DFT results

| Compound | Symmetry | System | Method | Remark | Result |
|---|---|---|---|---|---|
| BiCuOSe | P4/nmm | Pb on Bi's site | r2SCAN with HSE06 band edges | - | trap level E$_{t}$ − E$_{v}$ (0/−) 0.00 eV; trap depth E$_{c}$ − E$_{t}$ (0/−) 1.13 eV |
| sulvanite Cu3NbTe4 | P-43m | Nb on Cu's site | r2SCAN+rVV10 with HSE06 band edges | - | trap level E$_{t}$ − E$_{v}$ (2+/+) 0.08 eV; trap depth E$_{c}$ − E$_{t}$ (2+/+) 1.44 eV; trap level E$_{t}$ − E$_{v}$ (+/0) 0.62 eV; trap depth E$_{c}$ − E$_{t}$ (+/0) 0.90 eV; trap level E$_{t}$ − E$_{v}$ (0/−) 1.24 eV; trap depth E$_{c}$ − E$_{t}$ (0/−) 0.28 eV |
| TaSr$_{2}$N$_{3}$ | #15 | tantalum vacancy defect (v$_{\mathrm{Ta}}$) | HSE | - | trap level E$_{t}$ − E$_{v}$ (3+/+) 1.22 eV; trap depth E$_{c}$ − E$_{t}$ (3+/+) 2.29 eV; trap level E$_{t}$ − E$_{v}$ (+/0) 1.79 eV; trap depth E$_{c}$ − E$_{t}$ (+/0) 1.72 eV; trap level E$_{t}$ − E$_{v}$ (0/−) 2.64 eV; trap depth E$_{c}$ − E$_{t}$ (0/−) 0.87 eV |
| Au$_{3}$Y$_{3}$Sb$_{4}$ | #220 | tellurium dopant on an antimony site (Te$_{\mathrm{Sb}}$) | r2SCAN with HSE06 band edges | further charges may be stable | trap level E$_{t}$ − E$_{v}$ (+/0) 0.96 eV; trap depth E$_{c}$ − E$_{t}$ (+/0) 0.01 eV |